Calculations on an O atom (bonded to 1 In, 2 Ga and 1 Zn; to 1 In and 2 Ga without the defect; 3.90 Å from the defect) at an O vacancy (charge +2; the missing O was bonded to 2 In and 1 Zn; nearest metals In at 2.2 Å, Zn at 2.3 Å, In at 2.4 Å, Ga at 3.2 Å and In at 3.5 Å) in InGaZnO$_4$ (amorphous, low density, 4.75 g/cm³) with r2SCAN (remark: not checked against measurements; a learned potential made the glass; includes a lasting rearrangement of the glass; without the cell's charged background, about 0.2 eV higher per unit of positive charge; with the core hole its sign may differ) yield an initial-state O 1s binding-energy shift (relative to its element's mean in the defect-free film) of 0.33 eV and an initial-state O 1s binding-energy shift (relative to the same atom without the defect) of 0.57 eV.

With HSE06 on r2SCAN geometries, we obtain for an O atom (bonded to 2 In and 2 Ga; 3.11 Å from the defect) at an O vacancy holding two H (charge 0; as two H on metals; the missing O was bonded to 1 In and 3 Ga; nearest metals Ga at 2.1 Å, Ga at 2.1 Å, In at 2.3 Å, Ga at 2.8 Å and In at 3.5 Å) in amorphous In-Ga oxide (In:Ga = 1:5) (remark: such values missed their lab check; a learned potential made the glass) a quadrupole coupling C_Q of ¹⁷O of 4.16 MHz.

With ωB97M-V/C-PCM//B3LYP-D4, we obtain for the breaking of the Ge-O bond in a cluster model of SiGe oxide, Ge(OH)$_2$F-OSiH$_3$, on reaction with HF in the aqueous phase (3 further explicit waters, etchant at 1 mol/L, associative path) (remark: this method missed its lab check) a Gibbs energy barrier at 25 °C (largest rise from the reactants or any minimum reached first) of 33.6 kJ/mol and a log10 of the Eyring rate per bond in s⁻¹ (25 °C, 1 mol/L of etchant) of 6.9.

With r2SCAN+rVV10//rev-vdW-DF2, we obtain for IrI2 on the (111) surface of iridium (remark: the same calculation in rev-vdW-DF2 missed its lab check) a formation energy (against Ir(s), HI(g) and H2(g)) of -2.60 eV.

With scalar-relativistic r2SCAN, we obtain for a free pair of neutral gallium and silver atoms (lowest electronic state found, relative to the separate atoms) (remark: not checked against measurements) an interaction energy (2.2 Å apart) of -1.670 eV.

Calculations on dissociative electron attachment to gas-phase BH(OH$_2$) giving B(OH$_2$)⁻ (a weakly bound complex of fragments) + H with ωB97M-V//ωB97X-D3(BJ) (remark: not checked against measurements; a structure keeps a stray imaginary mode; the neutral has a lower form) yield a thermochemical threshold energy at 0 K of -2.10 eV.

With RPBE//rev-vdW-DF2, we obtain for H atom transfer from adsorbed SiH$_3$OCH(CH$_3$)$_2$ to the Si-terminated C54-TiSi$_2$(111) surface, leaving SiH$_2$OCH(CH$_3$)$_2$* (remark: the reactant is unbound in this method, so this means little) an activation barrier from the adsorbed reactant of 0.14 eV.

With transition-state theory on ωB97M-V//r2SCAN+rVV10, we obtain for the reaction O-SiMe3* + H2O → O-H* + SiMe3(OH) (inhibitor's displacement; following O-H* + SiMe3(NMe2) → O-SiMe3* + HNMe2; the grafted Si is bonded to one O of the surface) on low-cristobalite SiO$_2$(101) with 4.9 single silanol groups per square nanometre (1.63 nm² cell) (remark: not checked against measurements) a log10 of the rate constant of crossing the barrier in s⁻¹ (from the adsorbed state, 300 °C) of -2.9 and a log10 of the rate constant of crossing the barrier in s⁻¹ (from the adsorbed state, 400 °C) of -0.7.

With DD-PBE0 on HSE06 geometries, we obtain for an oxygen divacancy in monoclinic ZrHfO$_4$ (Pc) (polar orthorhombic phase, Hf and Zr in alternate (001) planes, charge +1, spin 1/2, on the O site with 1 Hf and 2 Zr at a mean 2.11 Å and the O site with 2 Hf and 2 Zr at a mean 2.19 Å, about C1 symmetry, nucleus: Hf with 7 O at 2.04 to 2.26 Å, 6.5 Å from the atom with the most spin) a net spin on the atom (in its Voronoi cell) of 0.003 electrons.

Calculations on MoO2NCl adsorbed on Mo/N-terminated β-Mo2N(001) with RPBE//rev-vdW-DF2 (remark: the same calculation in rev-vdW-DF2 missed its lab check) yield a formation energy (against Mo(s), HCl(g), NH3(g), H2O(g) and H2(g)) of -2.30 eV.

With HSE06, we obtain for a regular Si-Si bond near the interface of Si4O5N2 on Si(001) (1.0 Å into the Si from interface 1, total charge 0, reaction: among the atoms of Si-Si + HCl, a step that breaks Si-Si and Cl-H and forms Si-H, Si-Cl and Si-H) (remark: one path at one site in one model; not checked against measurements) an energy of the initial state relative to the neutral site alone and HCl in the gas of 0.00 eV and an energy of the final state relative to the neutral site alone and HCl in the gas of 0.35 eV.

Calculations on I in an interstitial position in cubic W (Im$\bar{3}$m) (most stable site, I next to 9 W, host W displaced off the lattice sites, I taken from HI with release of H2) with RPBE on rescaled r2SCAN geometries (remark: not checked against measurements; the small cell strains the interstitial, raising its energy) yield a solution energy (without zero-point energy) of 14.15 eV and a solution energy (with zero-point energy from r2SCAN) of 14.19 eV.

Calculations on a free pair of neutral ruthenium and iridium atoms (lowest electronic state found, classical scattering by the repulsive part of the potential, Ir striking Ru at rest, by laboratory energy) with scalar-relativistic r2SCAN (remark: not checked against measurements) yield a nuclear stopping cross section (at 290 eV) of 632 eV Å², a nuclear stopping cross section (at 871 eV) of 1300 eV Å², a nuclear stopping cross section (at 2902 eV) of 2620 eV Å² and a nuclear stopping cross section (at 8705 eV) of 4440 eV Å².

With optB88-vdW//rev-vdW-DF2, we obtain for Mo(CH2CHCH2)Cp(CO)2 adsorbed on Mo(321) (remark: the same calculation in rev-vdW-DF2 missed its lab check on binding energies; some starts fell apart, so it may be short-lived) a harmonic free energy of adsorption at 10 Pa (200 °C) of -3.79 eV, a harmonic free energy of adsorption at 10 Pa (300 °C) of -3.45 eV and a harmonic free energy of adsorption at 10 Pa (400 °C) of -3.11 eV.

With PBEsol, we obtain for Ni-Al divacancy in orthorhombic Al$_3$Ni$_5$ (Cmmm) (with the a axis shorter than b) (remark: the same calculation in r2SCAN missed its lab check on diffusion in compounds) an effective formation energy (stoichiometric crystal at 300 °C) of 2.50 eV.

Calculations on an In atom (bonded to 5 O; 3.31 Å from the defect) at interstitial H (charge -1; as H on metal; nearest metals In at 1.9 Å, In at 2.2 Å, In at 2.6 Å, In at 3.2 Å and In at 3.3 Å) in amorphous In-Ga-Zn oxide (In:Ga:Zn = 10:1:1) with r2SCAN (remark: such values missed their lab check, which had only other elements; a learned potential made the glass; usually not the lowest form at this charge) yield a quadrupole coupling C_Q of ¹¹⁵In of -270 MHz and a field-gradient asymmetry η of 0.74.

With PBE0-D3(BJ)/SMD//B3LYP-D4, we obtain for aqueous Ge-Si scission with F⁻ as the etching species (Ge(GeH$_3$)$_2$(OH)-SiH$_3$ cluster for SiGe) (3 further explicit waters, etchant at 1 mol/L, direct path with no adduct) (remark: this method missed its lab check; ωB97M-V's barriers for Ge and SiGe are far above those from measured etch rates) a Gibbs energy barrier at 25 °C (largest rise from the reactants or any minimum reached first) of 140.6 kJ/mol and a log10 of the Eyring rate per bond in s⁻¹ (25 °C, 1 mol/L of etchant) of -11.8.

Calculations on hexagonal Ga$_4$Nb$_5$ (P6$_3$/mcm) (r2SCAN structure) with LAK yield a mean Fermi velocity of 3.82 ×10⁵ m/s.

With r2SCAN+rVV10, we obtain for Pd(110) slab, initially bare, with Cl surface coverage of 14.0 atoms per square nanometre (0.86 nm² cell) (remark: a rebuilt layer, which a real surface needn't reach; its electronic state is in doubt; r2SCAN+rVV10's magnetism here may be an artefact) a mean Bader charge before the modification (lifted surface Pd bonded to 4 Cl of the added atoms) of -0.02 e and a mean Bader charge after the modification (lifted surface Pd bonded to 4 Cl of the added atoms) of 0.70 e.

Calculations on the reaction HfCp(NMe2)3 → C11H22HfN3* + H* (by C-H scission; HfCp(NMe2)3 = (cyclopentadienyl)tris(dimethylamido)hafnium) at a full inhibitor layer of acetylacetone (enol) (bound by Hacac → C5H7O2* + ½ H2; 2.5 per nm²), less one molecule per cell, on bare Ru(0001) (1.57 nm² cell) with optB88-vdW//r2SCAN+rVV10 (remark: not checked against measurements) yield a transition-state energy (relative to the separated reactants) of -0.50 eV, an activation barrier (from the adsorbed state) of 0.75 eV, a shift of the transition-state energy by the inhibitor (inhibited less uninhibited surface, each at its best site) of 1.68 eV and a reaction energy (from the separated reactants to the adsorbed products) of -0.86 eV.

Calculations on SiH4 adsorbed on Co/Si-terminated CoSi(100) with rev-vdW-DF2 yield a shortest bond from adsorbate Si to surface Co of 2.22 Å, a shortest bond from adsorbate Si to surface Si of 2.54 Å, a shortest bond from adsorbate H to surface Co of 1.53 Å, a shortest bond from adsorbate H to surface Si of 1.77 Å and a longest Si-H bond length within the adsorbate of 1.79 Å.

With PBEsol, we obtain for off-center O on W's site in tetragonal W$_5$Si$_3$ (I4/mcm) (the 16k W site) (remark: not checked against measurements) a formation energy relative to that of O's most stable site (extreme W-rich limit, where a native defect costs no energy) of 0.81 eV, a formation energy relative to that of O's most stable site (extreme Si-rich limit, where a native defect costs no energy) of 0.44 eV and a formation energy relative to that of O's most stable site (chemical potentials midway between their two extremes) of 0.44 eV.

With transition-state theory on HSE06-D3(BJ)//r2SCAN+rVV10, we obtain for the reaction BuSH → SBu* + H* (by S-H scission, opening one of the surface's Si-Si bonds; BuSH = butanethiol) on 2×1-reconstructed Si(100) with both atoms of each dimer terminated by one Cl apiece (1.18 nm² cell, gas at 10 Pa) (remark: r2SCAN+rVV10 missed its lab check on sticking probabilities; the product can fall back, so it assumes a further step that takes 1 s; with estimated vibrations) a log10 of the net rate per site in s⁻¹, ignoring competing reactions (150 °C) of -15.2, a log10 of the net rate per site in s⁻¹, ignoring competing reactions (250 °C) of -14.6, a log10 of the net rate per site in s⁻¹, ignoring competing reactions (350 °C) of -14.6 and a log10 of the net rate per site in s⁻¹, ignoring competing reactions (450 °C) of -14.6.

With r2SCAN+rVV10//rev-vdW-DF2, we obtain for the reaction TiF* + H* → Ti* + HF* on Al-terminated Al$_3$Ti(110) (remark: the same calculation in rev-vdW-DF2 missed its lab check; a lower minimum lies just before the saddle) an activation barrier from the separately adsorbed reactants of 2.47 eV.

With r2SCAN, we obtain for an O atom (bonded to 2 In, 1 Ga and 1 Zn; to 2 In and 1 Zn without the defect; 2.56 Å from the defect) at an O vacancy holding one H (charge -1; as H on metal; the missing O was bonded to 2 In and 1 Ga; nearest metals Ga at 1.7 Å, In at 2.1 Å, Zn at 2.7 Å, In at 3.4 Å and Zn at 3.5 Å) in amorphous In-Ga-Zn oxide (In:Ga:Zn = 4:2:3) (remark: not checked against measurements; a learned potential made the glass; it may ionize in a larger cell; metals trap two of the electrons, and in HSE06 such forms are almost never as stable as charge +1; includes a lasting rearrangement of the glass; without the cell's charged background, about 0.2 eV higher per unit of positive charge; with the core hole its sign may differ) an initial-state O 1s binding-energy shift (relative to its element's mean in the defect-free film) of 0.05 eV and an initial-state O 1s binding-energy shift (relative to the same atom without the defect) of 0.19 eV.

Calculations on bond scission in adsorbed SiN(CH$_3$)$_2$ yielding N(CH$_3$)$_2$* + Si* on the Ni/Si termination of NiSi(111) with harmonic transition-state theory on rev-vdW-DF2 (remark: this method missed its lab check on barriers) yield a log10 of the forward rate constant in s⁻¹ (200 °C) of 10.5, a log10 of the forward rate constant in s⁻¹ (300 °C) of 11.0, a log10 of the forward rate constant in s⁻¹ (400 °C) of 11.4 and a log10 of the backward rate constant in s⁻¹ (300 °C, per site at unit coverages) of 6.5.

With B2GP-PLYP-D3(BJ)//ωB97X-D3(BJ), we obtain for dissociative electron attachment to gas-phase C$_2$F$_3$ forming CF⁻ and CF$_2$ (parent molecule: trifluorovinyl radical) (remark: not checked against measurements) a thermochemical threshold energy at 0 K of 2.36 eV.

Calculations on a vacancy of O next to interstitial H in Si2N2O (Cmc21) (charge -1, atom: N with 3 Si at 1.69 to 2.02 Å, 2.6 Å from the defect) with HSE06 ΔSCF on r2SCAN geometries (remark: such values missed their lab check) yield a core-level N 1s binding-energy shift (relative to the perfect crystal) of -1.66 eV.

Calculations on β-Ga2O3 (C2/m) with Sn on 8.33% of the Ga sites (3.2×10²¹ cm⁻³) (periodic array of neutral dopants, site beside 6 O, at the undoped r2SCAN lattice, site symmetry m, no spin-orbit coupling) with LAK on r2SCAN geometries (remark: not checked against measurements; the Fermi level is uncertain) yield a Fermi level above the conduction band edge of 1.837 eV.

With r2SCAN+rVV10, we obtain for the reaction O(surface) + Cl2(g) → 2 Cl(surface) + 1/2 O2(g) on previously bare (111) facet of bixbyite-phase In$_2$O$_3$ on which O atoms at an areal density of 0.6 nm⁻² have each been replaced with 2 Cl (1.78 nm² cell) (remark: not checked against measurements) a mean reaction energy (from zero up to this coverage) of -2.70 eV.

With r2SCAN+rVV10, we obtain for polar orthorhombic HfO$_2$ (space group 29) with a cation-site Ti fraction of 6.25% ((001) film at -1% biaxial strain, one quasi-random Hf30Ti2O64 cell) an effective coordination number of Ti of 6.3, a mean bond length of Ti of 2.025 Å, an effective coordination number of Hf of 6.8, a mean bond length of Hf of 2.122 Å, an effective coordination number of O of 3.4 and a mean bond length of O of 2.112 Å.

Calculations on an O vacancy holding one H in amorphous In-Ga oxide (In:Ga = 1:2) (mean over 5 sites with 1 In + 2 Ga around the site, Fermi level at the conduction band minimum, against ½O2 and ½H2) with HSE06 (remark: a learned potential made the glass; not checked against measurements; some of its traps are shallow in r2SCAN, and may ionise in a larger cell) yield a formation energy (charge -1) of 4.64 eV.